r2SCAN run on tetragonal BaGe2MgZn (No. 119) finished: mean Bader atomic volume of barium = 26.7 Å³, mean Bader atomic volume of magnesium = 7.1 Å³, mean Bader atomic volume of zinc = 19.1 Å³, mean Bader atomic volume of germanium = 31.2 Å³
r2SCAN run on orthorhombic EuO6Ta2 (No. 62) finished: mean Bader atomic volume of europium = 17.1 Å³, mean Bader atomic volume of tantalum = 9.2 Å³, mean Bader atomic volume of oxygen = 13.5 Å³
r2SCAN+rVV10 run on RbCuScSe3 (P21/m) finished: mean Bader atomic volume of rubidium = 27.3 Å³, mean Bader atomic volume of copper = 13.2 Å³, mean Bader atomic volume of scandium = 10.6 Å³, mean Bader atomic volume of selenium = 33.6 Å³
r2SCAN run on rhombohedral PtRh (No. 166) finished: mean Bader atomic volume of rhodium = 13.7 Å³, mean Bader atomic volume of platinum = 15.3 Å³